First-principles data

At the PBEsol ΔSCF on r²SCAN geometries level, a Zn antisite on the Ga site complexed with a Sn dopant on an In site in IGZO (InGaZnO4) (space group P2/m, No. 10) (Ga and Zn ordered in rows, charge 0, on the In site with 6 O at 2.17 to 2.23 Å, atom: Zn with 5 O at 1.97 to 2.29 Å, part of the defect) (remark: such values missed their lab check, which had only other elements) shows a Zn 2p binding energy shift with respect to the pristine bulk of -0.24 eV.